Calculated properties

1. thermal ALD cycle W(CO)6 → purge → SiH3Cl → purge for WSi2 on Si-terminated WSi2(112) of the tetragonal phase, doses: 10 Pa for 2 s then 100 Pa for 10 s, with 5 s purges: a mean-field microkinetic model on rev-vdW-DF2 (worse than guessing on published processes) (remark: this model missed its lab check; growth from the precursor alone may be false; the model has no sink for the precursor's carbon, so any that stays limits growth; some by-products' volatility is assumed; saturation is unsure, as dense layers rebuild the surface; unlimited, CVD-like growth from an endless supply of gas; not yet steady) net W growth per cycle (400 °C) 14 atoms/nm²
2. thermal (plasma-free) ALD of W on W(110), W(CH3)6 + HCHO chemistry, doses: 10 Pa for 2 s then 100 Pa for 10 s, with 5 s purges: a mean-field microkinetic model on RPBE//rev-vdW-DF2 (worse than guessing on published processes) (remark: this model missed its lab check; the model has no sink for the precursor's carbon, so any that stays limits growth; saturation is unsure, as dense layers rebuild the surface; no growth of W, with solid C favoured; that may be false, as this functional puts deposition too far uphill) net W growth per cycle (100 °C) 0.00 atoms/nm², net W growth per cycle (200 °C) 0.00 atoms/nm², net W growth per cycle (300 °C) 0.00 atoms/nm², net W growth per cycle (400 °C) 0.00 atoms/nm²